We ran transition-state theory on r²SCAN+rVV10 on the reaction TiCl3* → TiCl2* + Cl* (further dissociation; following TiCl4 → TiCl3* + Cl*; the grafted Ti is bonded to three Ir of the surface) on uncovered Ir(111) surface (lateral cell area of 1.02 nm²) (remark: not checked against measurements) and found that its log10 of the rate constant in s⁻¹ at 100 °C is 6.3, its log10 of the rate constant in s⁻¹ at 200 °C is 7.6, its log10 of the rate constant in s⁻¹ at 300 °C is 8.5 and its log10 of the rate constant in s⁻¹ at 400 °C is 9.1.

We ran transition-state theory on HSE06-D3(BJ)//r²SCAN+rVV10 on the reaction O-AlMeCl* + H2O → O-AlCl(OH)* + CH4 (co-reactant's ligand exchange; following O-H* + AlMe2Cl → O-AlMeCl* + CH4; the grafted Al is bonded to one O and two OH of the surface) on hydroxylated α-Al2O3(0001) surface (15.3 bridging OH nm⁻²) (lateral cell area of 1.37 nm²) (remark: r2SCAN+rVV10 missed its lab check on barriers) and found that its log₁₀ of the first-order rate constant for reaction from the adsorbed state, in s⁻¹, at 300 °C is 6.3 and its log₁₀ of the first-order rate constant for reaction from the adsorbed state, in s⁻¹, at 400 °C is 7.1.

We ran transition-state theory on RPBE//r²SCAN+rVV10 on the reaction Ga (second layer) + Ge (top layer) → Ga (top layer) + Ge (second layer) (direct exchange between the top two layers; the two bonded atoms swap places directly, with no adatom or vacancy to help) on clean Si(001)-(2×1) with its surface layer replaced by Ge (lateral cell area of 2.36 nm²) (remark: not checked against measurements) and found that its decadic logarithm of the kinetic constant in 1/s for an intermediate crossing the barrier at 400 °C is 8.4, its decadic logarithm of the kinetic constant in 1/s for an intermediate crossing the barrier at 600 °C is 9.6, its decadic logarithm of the kinetic constant in 1/s for an intermediate crossing the barrier at 800 °C is 10.3 and its decadic logarithm of the kinetic constant in 1/s for an intermediate crossing the barrier at 1000 °C is 10.8.

We ran transition-state theory on rev-vdW-DF2//r²SCAN+rVV10 on the reaction MoCl4* → MoCl3* + Cl* (further dissociation; following MoCl5 → MoCl4* + Cl*; the grafted Mo is bonded to three Cu of the surface) on uncovered Cu(111) surface (lateral cell area of 0.88 nm²) (remark: not checked against measurements; a lower path may exist; the saddle may be that of another motion) and found that its log10 of the rate constant in s⁻¹ at 100 °C is 6.7, its log10 of the rate constant in s⁻¹ at 200 °C is 8.1, its log10 of the rate constant in s⁻¹ at 300 °C is 8.9 and its log10 of the rate constant in s⁻¹ at 400 °C is 9.5.